Calculated properties

the (100) YCuS2 surface (Pnma, #62) (S termination above Y, from the bulk band edges) was studied in DFT-r2SCAN, where its VBM depth below vacuum equals 5.59 eV.
The (011) surface of BaGa2Se4 (Cccm) (ending in 2 Se over BaGa2) was studied in r2SCAN+rVV10, where its γ_surf equals 0.37 J/m^2.
Within r2SCAN with HSE06 band edges, a F_O center in sodalite-type Ca4Al6O13 (Wyckoff site 2a, (x, y, z) = (0, 0, 0), atomic chemical potentials minimizing the defect formation energy) (remark: further charges may be stable) is found to have a defect formation energy E^f for a mid-gap Fermi level of -1.07 eV.
Ge migration by the interstitial mechanism in C (diamond-cubic, charge 0, unpaired electrons: 2) was studied in RPA+ on r2SCAN's orbitals (remark: If the spin changes on the way, to 0 unpaired electrons, the barrier in r2SCAN could be as low as 7.22 eV, or lower if opposite spins part; If the spin changes on the way, to 0 unpaired electrons, the barrier in HSE06 could be as low as 7.20 eV, or lower if opposite spins part; The program warned of lost_moment), where its Em (3D) equals 7.90 eV.